Simulation summary

1. 2H-WSe2 (P63/mmc), Pt on W's site: G0W0 from r²SCAN + r²SCAN+rVV10 relaxation energies (remark: spin-orbit coupling matters here, and is left out; less sure for a partly filled d or f shell; a charge may not be stable; a doubtful quasiparticle; not converged with the cell's size; not checked against measurements) transition level above valence band (-1/-2) 1.44 eV